First-principles data

orthorhombic NaScHf₂O₆ [Pmm2] was studied in DFT-PBEsol (remark: doubtful), where its hole mass (harmonic mean over directions) equals 1.814 m_e.

Within DFT-PBEsol, trigonal MgCdHgSe₃ [P3m1] (remark: doubtful: the gap is so narrow that the bands may be inverted) is found to have a hole mass (harmonic mean over directions) of 0.079 m_e.

monoclinic BiSbS₃ [P2₁/m] was studied in PBE+D3(BJ) (remark: doubtful), where its hole mass (harmonic mean over directions) equals 0.393 m_e.

Y2ScGaN4 [R-3m] (-4.5% uniaxial strain along [1-100]) was studied in mBJ, where its hole mass (harmonic mean over directions) equals 0.556 m_e.

tetragonal SrPdF₄ [I4/mcm] (with the lattice vectors of BaPdF₄) was studied in DFT-PBEsol (remark: doubtful), where its hole mass (harmonic mean over directions) equals 5.491 m_e.

Within DFT (LDA), Sn5Ge3O8 [Cm] is found to have a hole mass (harmonic mean over directions) of 1.922 m_e.

Within DFT (LDA), monoclinic ScInGa₂O₆ [Cm] (remark: doubtful) is found to have a hole mass (harmonic mean over directions) of 0.990 m_e.

Within DFT-PBEsol, tetragonal CaZrO₃ [P4mm] (remark: doubtful) is found to have a hole mass (harmonic mean over directions) of 1.605 m_e.

Within DFT-PBE, monoclinic Cd₆MgSeTe₆ [Cm] is found to have a hole mass (harmonic mean over directions) of 0.177 m_e.

NaCl-type NaI was studied in DFT-PBEsol, where its hole mass (harmonic mean over directions) equals 0.730 m_e.

Within WC, Ga2AlN3 [P3m1] is found to have a hole mass (harmonic mean over directions) of 0.445 m_e.

Ga8Se5S3 [Cm] was studied in r2SCAN+rVV10, where its hole mass (harmonic mean over directions) equals 0.380 m_e.

Within DFT (LDA), a sheet of Bi2S3 (+1% biaxial strain in its plane) is found to have a hole mass (harmonic mean over directions) of 0.871 m_e, an energy relative to the unstrained cell of 1.272 meV/atom and a mean in-plane stress, positive in tension of 0.947 N/m.

Within PBEsol+D3, rhombohedral ordered Mg₀.₅Cd₀.₅SnO₃ [R3] ((0001) plane strained biaxially by -1%) is found to have a hole mass (harmonic mean over directions) of 2.061 m_e.

Sc3InS3Se3 [R3m] was studied in DFT (LDA), where its hole mass (harmonic mean over directions) equals 0.565 m_e.

hexagonal ordered W₀.₅Mo₀.₅SSe [P6̄m2] was studied in optB88-vdW, where its hole mass (harmonic mean over directions) equals 0.823 m_e.

CdHgZn2S4 [Cm] (-2% biaxial strain in the (100) plane) was studied in AM05, where its hole mass (harmonic mean over directions) equals 0.315 m_e, its energy relative to the unstrained cell equals 5.912 meV/atom and its mean in-plane stress, positive in tension equals -2.151 GPa.

Within DFT-PBEsol, monoclinic SrNiSi₂O₆ [C2/c] (with the lattice vectors of CaNiSi₂O₆) (remark: doubtful) is found to have a hole mass (harmonic mean over directions) of 8.103 m_e.

rhombohedral Mg₆ZnS₇ [R3̄m] (ε_[0001] = +2%, uniaxial) was studied in PBEsol+D3(BJ), where its hole mass (harmonic mean over directions) equals 0.938 m_e.

Within DFT-r2SCAN, a sheet of Ga6TeSe2S3 (+1.6% uniaxial strain along a shortest lattice vector, other dimensions held) (remark: doubtful) is found to have a hole mass (harmonic mean over directions) of 2.442 m_e.

monoclinic KH₂PO₃Te [Cm] (uniaxially strained by +2.4% along [010], zero transverse strain) was studied in DFT-r2SCAN (remark: doubtful), where its hole mass (harmonic mean over directions) equals 1.773 m_e.

Within DFT-PBE, SnGe3O8 [Cmmm] (-1.5% uniaxial strain along [001]) is found to have a hole mass (harmonic mean over directions) of 1.430 m_e, an energy relative to the unstrained cell of 2.721 meV/atom and a uniaxial stress, positive in tension of -5.496 GPa.

tetragonal ordered Hf₀.₅Zr₀.₅S₂ [P4/nbm] was studied in DFT-PBEsol (remark: doubtful), where its hole mass (harmonic mean over directions) equals 0.282 m_e.

Within revPBE+D3(BJ), tetragonal ordered Rb₀.₅Na₀.₅PbI₃ [P4/mmm] is found to have a hole mass (harmonic mean over directions) of 0.102 m_e.

Within DFT-PBE, trigonal MgZn₅O₆ [P3m1] ((0001) plane strained biaxially by -1%) is found to have a hole mass (harmonic mean over directions) of 0.600 m_e, an energy relative to the unstrained cell of 1.733 meV/atom and a mean in-plane stress, positive in tension of -2.135 GPa.

wurtzite CdTe [P63mc] was studied in DFT-PBEsol, where its hole mass (harmonic mean over directions) equals 0.166 m_e. Experimentally, CdTe (zincblende, F-43m) has a hole mass of 0.66 m_e.

Within DFT-PBE, Sr2HfSnO6 [I4/m] (remark: doubtful) is found to have a hole mass (harmonic mean over directions) of 2.215 m_e.

hexagonal GaNbC₂ [P6₃mc] ((112̄0) plane strained biaxially by +1.5%) was studied in WC (remark: doubtful: the gap is so narrow that the bands may be inverted), where its hole mass (harmonic mean over directions) equals 0.730 m_e.

monoclinic TaNbO₅ [P2/m] was studied in DFT-PBEsol (remark: doubtful), where its hole mass (harmonic mean over directions) equals 4.913 m_e.

Within revPBE, tetragonal ordered Hf₀.₂₅Zr₀.₇₅S₂ [I4̄2m] (P = 1 GPa) is found to have a hole mass (harmonic mean over directions) of 0.462 m_e.

Within DFT-PBEsol, ZrSi5N8 [Pm] is found to have a hole mass (harmonic mean over directions) of 1.213 m_e.

B1 LiF (uniaxially strained by +1.6% along [001], zero transverse strain) was studied in WC (remark: doubtful), where its hole mass (harmonic mean over directions) equals 2.436 m_e.